Task: estimate the r²SCAN result for Mg diffusion along the Cu(111)/Ti-terminated TiN(111) coincidence interface (4:3 lattice match, 30° rotation, strains of -2.4% and -2.4% in TiN) (remark: this method missed its lab check; an idealized interface).
Answer: Mg–V pair migration energy along [-101] (Cu sites) 0.75 eV and Mg–V pair migration energy along [1-21] (Cu sites) 0.75 eV